{"formula": "B2* → 2 B* on Mo(110)", "xc": "rev-vdW-DF2", "remark": "not checked against measurements", "reaction energy at infinite separation of the adsorbed species [eV]": 0.30}
{"formula": "a-InGaZnO4 cooled at a rate of 270 × 10¹² K/s", "case": "O atom (neighbours Ga at 1.82 Å (which has 4 O), In at 2.10 Å (5 O), In at 2.25 Å (6 O); 2.72 Å from the defect) at interstitial H (charge -1; as H on metal; nearest metals In at 1.8 Å, In at 1.9 Å, In at 2.6 Å, Zn at 3.2 Å and In at 3.6 Å)", "xc": "r²SCAN", "remark": "not checked against measurements; a learned potential made the glass; usually not the lowest form at this charge; without the cell's charged background, about 0.2 eV higher per unit of positive charge; with the core hole its sign may differ", "initial-state O 1s binding energy relative to the average for oxygen in the defect-free film [eV]": -0.12, "initial-state ΔBE(O 1s) vs. the same atom without the defect [eV]": -0.35}
{"formula": "a parallel bilayer of Bi2Se3 on InSe with its upper layer shifted 1/6 of the cell's long diagonal from AbbA AbCaB stacking", "case": "sites lettered from the bottom, anions in capitals, strained to a common lattice, AbbA BcAbC is at 1/3", "xc": "r2SCAN+rVV10", "remark": "not checked against measurements", "energy relative to AbbA BcAbC stacking [meV per unit cell]": 61.58, "van der Waals gap (distance between facing atomic planes) [Å]": 3.458, "electrostatic potential offset between vacuum plateaus (top minus bottom) [mV]": -18.1}
{"formula": "the reaction CH3C(C)CH2* → CH3C(C)CH* + H* on Al-terminated Al3Ti(110)", "xc": "r2SCAN+rVV10//rev-vdW-DF2", "remark": "not checked against measurements", "reaction energy at infinite separation of the adsorbed species [eV]": 0.07}